* 4H-SiC (P63mc) with Mg on 1.56% of the C sites (7.6×10²⁰ cm⁻³), periodic array of neutral dopants, site beside 4 Si (hexagonal), at the undoped r2SCAN lattice, site symmetry m, no spin-orbit coupling: r²SCAN (remark: not checked against measurements; another form is close in energy, and other methods may prefer it) calculated mean energy of the third-lowest minority-spin impurity band in the gap (above the valence band edge) 2.62 eV, calculated bottom of the third-lowest minority-spin impurity band in the gap (above the valence band edge) 2.48 eV, calculated top of the third-lowest minority-spin impurity band in the gap (above the valence band edge) 2.81 eV, filling of the third-lowest minority-spin impurity band in the gap 0.0 %, share on Mg of the third-lowest minority-spin impurity band in the gap 8 %, share on Mg's neighbors of the third-lowest minority-spin impurity band in the gap 41 %